Calculated properties

compound & symmetry & method & result \\
\hline
tetragonal PtSi$_{4}$ & P4/nbm & PET-OMat-S (machine-learned potential) & formation energy per atom -0.14 eV/atom \\
monoclinic FeCo$_{5}$ & Cm & WC & net spin moment 1.73 Bohr magnetons per atom \\